First-principles data

| crystal | symmetry | case | theory | remark | result |
|---|---|---|---|---|---|
| zinc-blende GaSb | F-43m | Ga on Sb's site next to a vacancy of Sb, in its lowest form at each charge | HSE | a charge isn't stable at this strain; not checked against measurements | ΔEf at -2% biaxial strain in the (001) plane, lowest-energy defect orientation, q = 0 -360 meV; ΔEf at +2% biaxial strain in the (001) plane, lowest-energy defect orientation, q = 0 2 meV; E_form(ε = -1%) − E_form(ε = 0), uniaxial σ ∥ [110], q = 0, lowest-energy orientation -153 meV; E_form(ε = +1%) − E_form(ε = 0), uniaxial σ ∥ [110], q = 0, lowest-energy orientation -21 meV |
| GaAs (gallium monoarsenide) | - | vacancy on the Ga sublattice neighboring a Te substitutional on As, most favourable atomic arrangement for each defect charge | HSE | it may have changed its form | E_f(ε) − E_f(0) for charge state q = -1 with EF at the VBM, biaxial strain ε = -2% in the (001) plane, most favorable orientation -219 meV |
| diamond-cubic Ge | Fd-3m | Al on Ge's site next to N on Ge's site, in its lowest form at each charge | HSE | it may have changed its form | E_f(ε) − E_f(0) for charge state q = -2 with EF at the VBM, biaxial strain ε = -2% in the (001) plane, most favorable orientation -632 meV |